compound; system; functional; remark; pristine-wall migration barrier for the same area of wall [eV]
Sc in place of Ti at the 180° domain wall on (100) in tetragonal BaTiO3; with a and b clamped to SrTiO3, charge -1, defect at (0.5, 0.5, 0.5) of the non-polar parent's cell, one defect per 65 Å² of wall, wall moving held flat; LDA on r²SCAN+rVV10 geometries; "not checked against measurements; may not be converged with the cell's length"; 0.378
Ce_Zn at the 180° domain wall parallel to (21-30) in hexagonal wurtzite ZnO; IDB* with kinks 2.5 u.c. apart, migration step = shift of the existing kinks, q = +2, A_wall = 89 Å² per defect; r²SCAN on r²SCAN+rVV10 geometries; not checked against measurements; 0.486
Al in place of Hf at the 180° domain wall on (010) in polar orthorhombic (Pca21) HfO2; with the tetragonal pattern kept and the polar layers in register, at +1% biaxial strain across the polar axis, charge -1, defect at (0, 0, 0) of the non-polar parent's cell, one defect per 53 Å² of wall, wall moving with oxygen staying in its cation tetrahedron; r²SCAN+rVV10; not checked against measurements; 0.315